{"formula": "AgCoCl₃", "sg": "Cmc2₁", "xc": "PBEsol+DMFT", "remark": "not the ground state", "largest screened d-shell local moment in the paramagnetic phase [Bohr magnetons]": 2.888, "largest instantaneous d-shell magnetic moment [Bohr magnetons]": 2.908}
{"formula": "Co3Al", "sg": "I4/mmm", "xc": "PBEsol+DMFT", "largest screened d-shell local moment in the paramagnetic phase [Bohr magnetons]": 1.475, "largest instantaneous d-shell magnetic moment [Bohr magnetons]": 1.816, "quasiparticle mass enhancement 1/Z": 3.651}
{"formula": "Ir₂CoZn(1 1 0) surface", "sg": "P4mm", "case": "3.8 Å thick", "xc": "PBEsol+DMFT", "largest screened d-shell local moment in the paramagnetic phase [Bohr magnetons]": 1.119, "largest instantaneous d-shell magnetic moment [Bohr magnetons]": 1.660, "quasiparticle mass enhancement 1/Z": 2.032}
{"formula": "W6PtNi", "sg": "P4/mmm", "xc": "PBEsol+DMFT", "largest screened d-shell local moment in the paramagnetic phase [Bohr magnetons]": 0.053, "largest instantaneous d-shell magnetic moment [Bohr magnetons]": 1.066}
{"formula": "Fe2Si", "sg": "P-3m1", "case": "Al substituting for Si, 1 in 12", "xc": "PBEsol+DMFT", "largest screened d-shell local moment in the paramagnetic phase [Bohr magnetons]": 2.289, "largest instantaneous d-shell magnetic moment [Bohr magnetons]": 2.568}
{"formula": "Ni", "case": "substitutional As atom (As_Ni), 1 out of 27", "xc": "PBEsol+DMFT", "largest screened d-shell local moment in the paramagnetic phase [Bohr magnetons]": 0.309, "largest instantaneous d-shell magnetic moment [Bohr magnetons]": 1.042}
{"formula": "MnCoPt₆", "sg": "P4/mmm", "xc": "PBEsol+DMFT", "remark": "not the ground state", "largest screened d-shell local moment in the paramagnetic phase [Bohr magnetons]": 4.003, "largest instantaneous d-shell magnetic moment [Bohr magnetons]": 4.107}
{"formula": "ScNi₆P₄", "sg": "P6̄m2", "case": "neutral Ni-on-P antisite (Ni_P) (9-fold site), cell size N_atoms = 33", "xc": "PBEsol+DMFT", "largest screened d-shell local moment in the paramagnetic phase [Bohr magnetons]": 0.805, "largest instantaneous d-shell magnetic moment [Bohr magnetons]": 1.024}
{"formula": "Ta₄Ru(1 0 0) surface", "sg": "I4/m", "case": "3.6 Å thick", "xc": "PBEsol+DMFT", "largest screened d-shell local moment in the paramagnetic phase [Bohr magnetons]": 0.178, "largest instantaneous d-shell magnetic moment [Bohr magnetons]": 1.554, "quasiparticle mass enhancement 1/Z": 1.081}
{"formula": "OsRuP₄", "sg": "P2/m", "case": "Co at the Ru position (Co_Ru), 1 out of 8", "xc": "PBEsol+DMFT", "largest screened d-shell local moment in the paramagnetic phase [Bohr magnetons]": 0.460, "largest instantaneous d-shell magnetic moment [Bohr magnetons]": 1.372}
{"formula": "NiCu5", "sg": "P-3m1", "xc": "PBEsol+DMFT", "largest screened d-shell local moment in the paramagnetic phase [Bohr magnetons]": 0.188, "largest instantaneous d-shell magnetic moment [Bohr magnetons]": 0.997, "quasiparticle mass enhancement 1/Z": 1.470}
{"formula": "Zr₂PdSi₂", "sg": "P4/mbm", "case": "neutral Pd-on-Zr antisite (Pd_Zr), cell size N_atoms = 40", "xc": "PBEsol+DMFT", "largest screened d-shell local moment in the paramagnetic phase [Bohr magnetons]": 0.026, "largest instantaneous d-shell magnetic moment [Bohr magnetons]": 0.800}
{"formula": "Ti4SiC2S", "sg": "Amm2", "xc": "PBEsol+DMFT", "largest screened d-shell local moment in the paramagnetic phase [Bohr magnetons]": 0.069, "largest instantaneous d-shell magnetic moment [Bohr magnetons]": 1.560, "quasiparticle mass enhancement 1/Z": 1.103}
{"formula": "Ta₃VN₄", "sg": "P6̄m2", "case": "neutral vanadium monovacancy (v_V), cell size N_atoms = 32", "xc": "PBEsol+DMFT", "largest screened d-shell local moment in the paramagnetic phase [Bohr magnetons]": 0.482, "largest instantaneous d-shell magnetic moment [Bohr magnetons]": 1.729}
{"formula": "YFeIn5", "sg": "Pmmm", "case": "Hf substituting for Y, 1 in 4", "xc": "PBEsol+DMFT", "largest screened d-shell local moment in the paramagnetic phase [Bohr magnetons]": 0.980, "largest instantaneous d-shell magnetic moment [Bohr magnetons]": 1.967}
{"formula": "Co₂HfSi₂", "sg": "I4/mmm", "case": "Zr at the Hf position (Zr_Hf), 1 out of 5", "xc": "PBEsol+DMFT", "largest screened d-shell local moment in the paramagnetic phase [Bohr magnetons]": 0.128, "largest instantaneous d-shell magnetic moment [Bohr magnetons]": 1.349}